DFT results

With DFT-PBEsol, we obtain for Ge_Bi in cubic trisodium bismuthide (1 in 8) a substitution energy of 1.72 eV.